Simulation summary

* MnIr5 in Amm2: r2SCAN distance between nearest iridium atoms 2.68 Å, Mn–Ir nearest-neighbor distance 2.69 Å